Tl2La2Ti3O10 in I4/mmm, tetragonal by r2SCAN+U+rVV10 => ΔH_f -3.10 eV per atom